Calculated properties

RuMoCN (P3m1) | r²SCAN | a-axis lattice constant 2.871 Å | c-axis lattice parameter 11.30 Å | ρ_calc 9.179 g cm⁻³ | mean NN distance 2.102 Å
SnSi4Ge5 (I-4) | PET-OMat-S (machine-learned potential) (remark: without LO-TO splitting) | maximum zone-center phonon frequency (no LO-TO splitting) 387 1/cm
Al5BN6 (P3m1) | LAK | calculated energy gap 4.88 eV
InSbSe2Te (R3m) | LDA | incompressibility 40 GPa
W3S5Se (Cm), +3% (001) biaxial strain | PBE+D3(BJ) (remark: doubtful) | static k value 12.7
SbMnO3 (P63/mmc) | r²SCAN (remark: doubtful: it includes the strain energy of another functional's geometry) | formation enthalpy -1.53 eV atom⁻¹
CaIr2As2 (I4/mmm) | LDA | mean density of states in a window of roughly ±0.2 eV centred on E_F 0.414 states/eV per atom
Pd4S5F3 (Imm2) | PBEsol | mean density of states in a window of roughly ±0.4 eV centred on E_F 0.537 states/eV per atom
CdZnTe2 (P3m1) | r2SCAN0 | calculated lowest direct band-gap energy E_dir 2.489 eV
NaLaPb2O6 (P4/mmm) | MACE-MPA-0 (machine-learned potential) | incompressibility 120 GPa
BeCe2As2Te (P-6m2), at p = 3 GPa | RPBE+D3 | net magnetic moment μ 0.33 μ_B/atom
GaAl4PAs4 (R3m), +1% biaxial strain in the (0001) plane | r²SCAN | static k value 10.8
Cd4N (Pm-3m) | PBEsol | ρ_calc 8.029 g cm⁻³ | mean NN distance 2.478 Å | a-axis lattice constant 4.577 Å | mean first-shell distance at the Cd site 2.921 Å
layered perovskite Sr2MoO4 (I4/mmm) | optB88-vdW | mean density of states in a window of roughly ±0.2 eV centred on E_F 0.372 states/eV per atom
Zr2SbAs3S12 (Pm) | r2SCAN+rVV10 (remark: doubtful: it includes the strain energy of another functional's geometry) | formation enthalpy -0.59 eV atom⁻¹
In2GaAl3P6 (P-4m2), -3% (110) biaxial strain | PBEsol | calculated lowest direct band-gap energy E_dir 1.299 eV